First-principles data

rhombohedral Al2NP (R3m), (11-20) facet, 5.2 Å film
functional: r²SCAN
ionization energy: 5.4 eV

beta-Ge3N4 (P63/m), Al substituting for Ge, 16.7% Al
functional: GGA-PBEsol
unit-cell parameter a: 8.101 angstrom
c: 3.078 angstrom
⟨d_NN⟩ (dopant site, 4-fold coordination): 1.850 angstrom
ΔV/V (per-atom volumes): 0.780 %

delafossite CoO2Pd, (11-20) facet, 5.6 Å film
functional: SevenNet-0 (machine-learned potential)
surface energy per unit area: 0.7 J/m^2

marcasite iron ditelluride
functional: r²SCAN
mean density of states in a window of roughly ±0.4 eV centred on E_F: 0.129 states/eV per atom

monoclinic BiS4Ta (Cm)
functional: PBE+D3(BJ)
ΔE_f: -0.6 eV atom⁻¹

GaAlAs2, (11-20) film, about 10 Å thick ({110} on the underlying cubic axes), with P for the outermost As
functional: PBEsol+D3
CBM depth below vacuum: 4.5 eV

rhombohedral Al4CuPt (R-3m), cadmium on the aluminum site (4-fold site), 1 in 16
functional: r²SCAN+D3(BJ)
mean density of states in a window of roughly ±0.4 eV centred on E_F: 0.332 states/eV per atom

tetragonal As2BaCo2 (I4/mmm), (101) facet, 7.4 Å film
functional: WC
net spin moment: 0.0 μB per atom

tetragonal BiSr2 (I4/mmm)
functional: PET-OMat-S (machine-learned potential)
ΔE_f: -0.7 eV atom⁻¹

monoclinic Al3As4Ga (C2/m), selenium on the arsenic site (next to 3 Al and 3 Ga), under -1.2% of biaxial strain in the (11-20) plane, 6.25% Se
functional: GGA-PBEsol
mean density of states in a window of roughly ±0.4 eV centred on E_F: 0.260 states/eV per atom

monoclinic Ge2SSe (Pm)
functional: GLLB-SC
m_h* (harmonic average over directions): 0.488 m0

trigonal CrPdSb2 (P-3m1), (10-10) facet, 7.1 Å film
functional: GGA-PBEsol
theoretical bandgap: 0.0 eV